Simulation summary

LAK ΔSCF on r2SCAN geometries gives the O atom (of those within 4 Å) whose 1s level changes most at an O vacancy holding one H (charge +1) in amorphous In2O3 (remark: not checked against measurements; a learned potential made the glass; some sites include a lasting rearrangement of the glass) a scatter (1σ) of the core-level O 1s binding-energy shift (over 21 sites) of 0.31 eV.
HSE06 ΔSCF on r2SCAN geometries predicts that the O atom (of those within 4 Å) whose 1s level changes most at an O vacancy holding one H (charge -1; with two electrons trapped on metals) in amorphous In-Ga oxide (In:Ga = 3:1) (remark: not checked against measurements; a learned potential made the glass; most sites may ionize in a larger cell; some sites aren't minima in HSE06; some sites include a lasting rearrangement of the glass; most sites are probably less stable than at charge +1) has a scatter (1σ) of the core-level O 1s binding-energy shift (over 18 sites) of 0.43 eV.
HSE06 ΔSCF on r2SCAN geometries predicts that a hydroxyl's O at interstitial H (charge +1) in a-InGaZnO (In:Ga:Zn = 4:2:3) (remark: a learned potential made the glass; some sites aren't minima in HSE06; some sites include a lasting rearrangement of the glass) has a scatter (1σ) of the core-level O 1s binding-energy shift (over 24 sites) of 0.36 eV.
r2SCAN ΔSCF predicts that the O atom (of those within 4 Å) whose 1s level changes most at an O vacancy holding one H (charge -1; with two electrons trapped on metals) in amorphous oxide of Ga and Zn in the atomic ratio 5:1 (remark: not checked against measurements; a learned potential made the glass; some sites include a lasting rearrangement of the glass) has a scatter (1σ) of the core-level O 1s binding-energy shift (over 27 sites) of 0.48 eV.